Crystal; Symmetry; System; Method; Remark; Result
β-Si3N4(0001) with NH2 and NH coverages of 6.0 and 6.0 nm⁻²; -; band of the symmetric N-H stretch of weakly hydrogen-bonded NH2 bonded to Si (2 modes per cell) at the reacting site after the step N-H* + Hf(MeCp)2Me(OMe) → N-Hf(MeCp)2(OMe)* + CH4, simulation cell of 1.5 nm²; rev-vdW-DF2; "not checked against measurements; the product may have lower forms"; out-of-plane IR intensity per cell 12 km/mol
wurtzite GaN with Mg on 6.25% of the cation sites and compensating vacancies on 2.08% of the N sites; -; stress-free, one quasi-random Ga45Mg3N47 cell, single domain; DFT (PBEsol); the same calculation in r2SCAN+rVV10 missed its lab check; "33 component of the piezoelectric strain tensor d 3.3 pm/V; 31 component of the piezoelectric strain tensor d -1.8 pm/V; 15 component of the piezoelectric strain tensor d -3.8 pm/V; substrate-clamped piezoelectric response d33,f along c 2.38 pm/V"
Si2N2O; Cmc21; Al on Si's site next to a vacancy of N, charge +1, spin 1/2, about C1 symmetry, nucleus: O with 2 Si at 1.59 to 1.66 Å, 1.59 Å from the atom with the most spin; r2SCAN on HSE06 geometries; "this charge is never the stable one; not fully relaxed; in a test radical the isotropic part was over 25% off the all-electron value"; "¹⁷O hyperfine coupling (Axx + Ayy + Azz)/3 -29.6 MHz; electron–nuclear dipolar coupling constant T for ¹⁷O (A∥ = A_iso + 2T) -7.28 MHz"
Si–C bond cleavage in the SiC or SiCO cluster model SiF3-CH(SiH3)2 by HF in aqueous solution; -; 3 additional explicit water molecules, 1 M etchant, associative mechanism; ωB97M-V/C-PCM//B3LYP-D4; this method missed its lab check; "free energy of the pre-reaction complex with respect to the isolated reactants at 25 °C 36.0 kJ/mol; Gibbs free energy of the first transition state (Si-F bond formation and H transfer) relative to the separated reactants at 25 °C 39.7 kJ/mol; free energy of the adduct intermediate relative to the isolated reactants at 25 °C 24.1 kJ/mol; Gibbs energy of the second transition state relative to the separated reactants (Si-O forms, Si-C breaks and 2 H transfers, 25 °C) 155.8 kJ/mol; G(product complex) − G(separated reactants) at 25 °C -46.9 kJ/mol"